First-principles data

When the CoPt2Ni(110) surface (#123) (slab thickness = 5.7 Å) is calculated with PBEsol, the work function is 5.34 eV.

We ran r2SCAN+rVV10 on Ga_Si in a sheet of InSiTe3 (1 out of 6) and found that its work function is 5.56 eV.

We ran HSE06 on the (110) surface of Ca4YIn5 (P4/mmm) (10.7 Å film) and found that its work function is 3.38 eV.

We ran HSE12s on the (110) surface of TiNi4 (I4/m) (7.9 Å film) and found that its work function is 4.18 eV.